DFT results

Calculations on Ti3Hf3Al2C4 in #164 with PET-OMat-S (machine-learned potential) (remark: without LO-TO splitting) yield a highest-frequency Γ mode without LO–TO splitting of 631 1/cm.